DFT results

Task: estimate the r2SCAN-D4/SMD//B3LYP-D4 result for the aqueous reaction of water with the SiGeSn model cluster SiF$_3$-SnH$_3$ that breaks the Si–Sn bond (3 further explicit waters, in pure water, associative path) (remark: this method missed its lab check; in ωB97M-V/SMD it lies below a neighboring minimum, so is no barrier from that side).
Answer: G(TS2) − G(separated reactants) for H transfer at 25 °C 2.7 kJ mol⁻¹

Q: What does PBE0-D3(BJ) give for the gas-phase reaction Ti(OMe)4 + H2 → TiH(OMe)3 + MeOH (remark: not checked against measurements; the saddle lies below the separated products)?
A: The one-step barrier height in enthalpy at 298 K with respect to the free reactants is 128.3 kJ mol⁻¹ and the activation entropy ΔS‡ at 298 K and 1 bar, elementary step, referenced to the isolated reactants is -130 J/(mol K).

Q: What does detailed balance with unit sticking on optB88-vdW//rev-vdW-DF2 give for Al(CH3)I2 adsorbed on Mo(111) (remark: the same calculation in rev-vdW-DF2 missed its lab check on binding energies)?
A: The log10(k$_{des}$/s⁻¹) at 200 °C is -23.0, the log10(k$_{des}$/s⁻¹) at 300 °C is -15.8 and the log10(k$_{des}$/s⁻¹) at 400 °C is -10.8.

Task: estimate the r2SCAN with HSE06 band edges + a polaron self-interaction correction result for a B$_\text{Al}$ center in rhombohedral AlF$_3$ (remark: the host's gap may be too narrow).
Answer: donor level (+/0) above E$_v$ 3.68 eV and donor level (+/0) below E$_c$ 6.84 eV

Task: estimate the PBEsol at r2SCAN's lattice result for a N$_\text{i}$ center in wurtzite GaN (P6$_3$mc) (charge +2, C1 but nearly Cs symmetry).
Answer: bond length r(N–N) in the defect center 1.200 Å

Task: estimate the transition-state theory on optB88-vdW//r2SCAN+rVV10 result for the reaction Ru(tmm)(CO)3 → Ru(tmm)(CO)2* + CO (Ru(tmm)(CO)3 = tricarbonyl(trimethylenemethane)ruthenium) at a full inhibitor layer of pyridine (bound by pyridine + H* → C5H6N*; 1.4 per nm²) on amorphous TiO2 with 4.1 OH per nm² (1.46 nm² cell, gas at 10 Pa) (remark: not checked against measurements; an unconfirmed saddle; one patch of a glass that a learned potential made; the reference layer relaxed to a lower form; with estimated vibrations).
Answer: Arrhenius activation energy referenced to the adsorbed state at 250 °C 1.63 eV, log10[k(250 °C)/s⁻¹] for the adsorbed precursor state reacting -3.0, log10 of the backward rate constant (s⁻¹) at 250 °C 7.1 and log10 of the reactive sticking coefficient at 250 °C -13.3

Task: estimate the RPBE on rescaled PBEsol geometries result for a free-standing 0.79 nm thick (0001) film of Co (P63/mmc) (4 atomic layers, 300 K, current along [1-100]) (remark: not checked against measurements; a lower magnetic state may have been missed).
Answer: ballistic Landauer conductance per unit width at μ − E$_F$ = -0.2 eV 11.1 G₀/nm, ballistic Landauer conductance per unit width at μ − E$_F$ = -0.1 eV 11.2 G₀/nm, ballistic Landauer conductance per unit width at μ − E$_F$ = +0.1 eV 12.3 G₀/nm and ballistic Landauer conductance per unit width at μ − E$_F$ = +0.2 eV 13.9 G₀/nm

Q: What does r2SCAN-D4/SMD//B3LYP-D4 give for the aqueous oxidation of the Si-C bond of Si(OH)3-CH2SiH3 (a cluster model of SiC or SiCO) by peracetic acid (3 further explicit waters, etchant at 1 mol/L, multistep oxidation) (remark: this method missed its lab check; the change with temperature is unreliable)?
A: The log10 of the Eyring rate constant per bond (s⁻¹) at 80 °C and 1 M etchant is -2.1.